Calculated properties

When a Co substitutional on Ca (CoCa) in cubic monocalcium silicate perovskite [Pm-3m, cubic] (12.5% Co) is calculated with r2SCAN+rVV10 (remark: doubtful: the cell's symmetry or starting geometry may have kept it from a lower structure), the calculated maximum bandgap in the neighbourhood of the Fermi energy is 2.758 eV and the calculated energy of the lowest unoccupied state relative to the highest occupied state is 1.885 eV.

When the (110) surface of SrGaSb [Pnma] (8.3 Å film) is calculated with DFT-PBEsol, the workfunction is 3.5 eV.

We ran hybrid DFT (HSE06) on a (010) slab of Ca5ZnO6 [C2/m, monoclinic] (5.0 Å film) and found that its γ_surf is 1.6 J/m2.

When a (10-11) slab of CoCu [R-3m, rhombohedral] (4.3 Å film) is calculated with HISS (remark: doubtful: it includes the strain energy of another functional's geometry), the γ_surf is 1.6 J/m2.

When a neutral As vacancy (site 3 of 3) in Ga6PAs5 [C2] (36-atom cell) is calculated with DFT (r2SCAN), the mean outward NN displacement Δr around the defect is -0.234 Å and the maximum atomic displacement in the host lattice is 0.773 Å.

We ran HSE12 on a (110) slab of TaPdZn2 [P4/mmm, tetragonal] (10.1 Å film) and found that its calculated energy band gap is 0.0 eV.

When YBiNb2O8 [I-4, tetragonal] is calculated with DFT (LDA), the energy relative to the composition-weighted average of BiNbO4 and YNbO4 in their I41/a forms is 4.358 meV per atom.

When Fe3Co2Ni [P3m1, trigonal] is calculated with DFT (r2SCAN) (remark: not the ground state; doubtful), the E_form is 0.0 eV per atom.